First-principles data

Within optPBE-vdW, a neutral missing Fe atom (v$_{\mathrm{Fe}}$) (site 3 of 4) in rhombohedral Fe$_{7}$Ni (R$\bar{3}$m, #166) (cell size N$_{atoms}$ = 32) is found to have a N(E) within ~0.4 eV of E$_{F}$ of 1.040 states/eV per atom, a spin polarisation in the vicinity of the Fermi level of -20.23 %, a total magnetization of the cell of 70.08 μB and a largest local magnetic moment (spin contribution) of 2.616 μB.
The (110) surface of Pd2Au2Ag3 (C2/m) (7.3 Å film) was studied in r2SCAN, where its E$_{surf}$ equals 1.39 J m⁻².
Within HSE06, rhombohedral Fe$_{2}$PtNi(10$\bar{1}$0) (R$\bar{3}$m, #166) (4.5 Å slab) is found to have a theoretical bandgap energy of 0.00 eV.
tetragonal Ti$_{2}$Co$_{2}$Pd(101) (P4/mbm, #127) (6.6 Å slab) was studied in HSE06, where its theoretical bandgap energy equals 0.00 eV.
NiTa2S6 (C2/m) was studied in PBEsol+DMFT, where its largest persistent d-electron local moment in the paramagnet equals 0.014 μB, its maximum short-time (τ = 0) d-shell moment equals 0.982 μB and its QP mass enhancement equals 1.024.
Within HISS, a (100) slab of orthorhombic NiSeO$_{3}$ (nickel selenite) (Pnma, #62) (11.7 Å slab) (remark: not the ground state) is found to have a theoretical bandgap energy of 4.47 eV.
Within HSE06, tetragonal La$_{9}$Ga$_{4}$(101) (I4/m, #87) (14.0 Å slab) (remark: doubtful: it includes the strain energy of another functional's geometry) is found to have an E$_{surf}$ of 0.91 J m⁻².
The (100) surface of Si2CGe (Fmm2) (7.0 Å film) was studied in TM, where its theoretical minimum direct band gap equals 0.763 eV.
monoclinic Ag$_{3}$Hg$_{2}$In$_{3}$Te$_{4}$Se$_{4}$ (P2, #3) was studied in PBEsol, where its mixing enthalpy with respect to P$\bar{4}$ Ag$_{3}$Hg$_{2}$In$_{3}$Te$_{8}$ and P$\bar{4}$ Ag$_{3}$Hg$_{2}$In$_{3}$Se$_{8}$ equals 11.62 meV/atom.
The (010) surface of Na2Cu2CrTe4 (C2/m) (5.9 Å film) was studied in HSE06, where its largest local magnetic moment (spin contribution) equals 3.729 μB.
The (110) surface of BaCuBi (I41md) (8.3 Å film) was studied in HISS, where its ionisation energy equals 3.90 eV.
Within HSE06, a (10-10) film of Sc$_{6}$MnAs$_{2}$ (slab thickness of about 12 Å, surface indexed in the ordered cell) is found to have a N(E) within ~0.2 eV of E$_{F}$ of 0.527 states/eV per atom.
Within r2SCAN, N substituting for C (N$_{\mathrm{C}}$) in tetragonal Si$_{4}$CGe$_{3}$ (I$\bar{4}$2m, #121) (1 out of 8) is found to have a unit-cell parameter a of 5.265 Å, a length of lattice vector c of 10.30 Å, an average nearest-neighbor distance at the 4-coordinate dopant site of 1.952 Å and a volumetric strain based on volume per atom of -0.158 %.
Within PBEsol, tetragonal ordered K$_{0.5}$Na$_{0.5}$LaSn$_{2}$O$_{6}$ (I4/mmm, #139) (remark: doubtful: the cell and its end members may not have kept one structure) is found to have a mixing enthalpy with respect to P4/mmm KLaSn$_{2}$O$_{6}$ and P4/mmm NaLaSn$_{2}$O$_{6}$ of 0.255 meV/atom.
Within PBEsol, the (110) surface of Fe3Ge (Fm-3m) (8.0 Å film) is found to have a N(E) within ~0.2 eV of E$_{F}$ of 0.943 states/eV per atom, a spin polarisation in the vicinity of the Fermi level of -35.36 % and a largest local magnetic moment (spin contribution) of 2.587 μB.
The (11-20) surface of Sc2AsSb (R-3m) (3.9 Å film) was studied in HSEsol, where its theoretical bandgap energy equals 1.21 eV.
A neutral missing Ta atom (v$_{\mathrm{Ta}}$) (site 1 of 4) in monoclinic Ta$_{4}$MoSe$_{10}$ (Cm, #8) (cell size N$_{atoms}$ = 45) was studied in r2SCAN+D3(BJ), where its average outward relaxation of the first-neighbor shell around the defect equals -0.029 Å and its maximum atomic displacement in the host lattice equals 0.060 Å.
A (100) film of Ta$_{4}$Co$_{5}$ (roughly 12 Å in thickness, a {110} face of the cubic parent, outermost cobalt substituted with rhodium) was studied in r2SCAN, where its N(E) within ~0.2 eV of E$_{F}$ equals 0.715 states/eV per atom.
Within LDA, monoclinic Ba$_{5}$SnS$_{6}$(010) (C2/m, #12) (19.9 Å slab) is found to have a theoretical bandgap energy of 1.80 eV.
Within r2SCAN+D3(BJ), a neutral Li interstitial defect (Li$_{\mathrm{i}}$) in triclinic Hf$_{2}$Pt$_{3}$Se$_{5}$Te$_{5}$ (P1, #1) (cell size N$_{atoms}$ = 30) is found to have a maximum atomic displacement in the host lattice of 0.049 Å.
Within LDA, monoclinic ordered InP$_{0.6}$Sb$_{0.4}$(100) (C2, #5) (19.4 Å slab) is found to have an electron affinity χ of 3.72 eV.
Within r2SCAN, orthorhombic MnCo$_{5}$ (Amm2, #38) (remark: doubtful: it includes the strain energy of another functional's geometry) is found to have a ΔH$_{f}$ of 0.15 eV atom⁻¹.
Zn substituting for Al (Zn$_{\mathrm{Al}}$) (site 1 of 5) in monoclinic In$_{2}$Al$_{5}$As$_{6}$Sb (Cm, #8) (1 out of 10) was studied in PBEsol, where its theoretical maximum bandgap in the neighbourhood of the Fermi energy equals 0.760 eV and its theoretical electronic gap between occupied and empty levels equals 0.000 eV.
rhombohedral Bi$_{2}$InFeO$_{6}$ (R3, #146) was studied in WC, where its largest local magnetic moment (spin contribution) equals 3.935 μB.